Within r²SCAN, SmRu2Si2 (I4/mmm, tetragonal) is found to have an imaginary part of the interband dielectric function at 3 eV of 10 and an imaginary part of the interband dielectric function at 5 eV of 10.
Within r²SCAN, BaPt2Zn2 (I4/mmm, tetragonal) is found to have an imaginary part of the interband dielectric function at 3 eV of 13 and an imaginary part of the interband dielectric function at 5 eV of 4.9.
MnIn2SbO8 (Cmmm, orthorhombic) was studied in r²SCAN+U, where its imaginary part of the interband dielectric function at 3 eV equals 2.2 and its imaginary part of the interband dielectric function at 5 eV equals 4.1.
Within r²SCAN, Ti4CuAuN2 (P-6m2, hexagonal) is found to have an imaginary part of the interband dielectric function at 3 eV of 14 and an imaginary part of the interband dielectric function at 5 eV of 9.1.
Within r²SCAN, SrMg4Pd (Pmma) is found to have an imaginary part of the interband dielectric function at 3 eV of 4.2 and an imaginary part of the interband dielectric function at 5 eV of 2.3.
CaCuP2 (Cmcm) was studied in r²SCAN, where its imaginary part of the interband dielectric function at 3 eV equals 8.7 and its imaginary part of the interband dielectric function at 5 eV equals 9.4.
Y5IrS4 (I4/mmm, tetragonal) was studied in r²SCAN, where its imaginary part of the interband dielectric function at 0.5 eV equals 69, its imaginary part of the interband dielectric function at 0.75 eV equals 32, its imaginary part of the interband dielectric function at 1 eV equals 18, its imaginary part of the interband dielectric function at 1.25 eV equals 10, its imaginary part of the interband dielectric function at 1.5 eV equals 5.3 and its imaginary part of the interband dielectric function at 2 eV equals 4.7.
Within r²SCAN, Zr2Rh2Zn (Immm, orthorhombic) is found to have an imaginary part of the interband dielectric function at 3 eV of 17 and an imaginary part of the interband dielectric function at 5 eV of 10.